With vdW-DF-cx, we obtain for double perovskite LiLa$_2$TaO$_6$(010) (8.6 Å film) an electron affinity of 1.88 eV.

With PBEsol, we obtain for a neutral O interstitial in wurtzite GaN (P63mc) (36-atom cell, Ga-rich) a formation enthalpy of 1.71 eV.

Calculations on In$_5$PAs$_2$Sb$_2$(11-20) (R3m) (8.9 Å film) with PBE yield an electron affinity of 4.03 eV.

Calculations on InGaAlAs$_3$ (P3m1) with PBEsol yield a calculated smallest direct gap of 0.162 eV.

Calculations on a neutral vacancy on the Sn sublattice (VSn) in SnGe$_5$Si$_2$ (P3m1) (32-atom cell, from the pure elements) with PBE yield a formation enthalpy of 1.56 eV.

Calculations on BiSb$_3$SeTe$_5$ (Cm) with HSE06 yield a calculated largest E$_g$ near the Fermi energy of 0.219 eV and a calculated highest occupied to lowest unoccupied eigenvalue gap of 0.219 eV.

Calculations on marcasite-type OsP$_2$(010) (8.8 Å film) with WC yield an electron affinity of 5.16 eV.

With r2SCAN, we obtain for BaCdOSe (Pm) an electron effective mass of 0.28 m_0.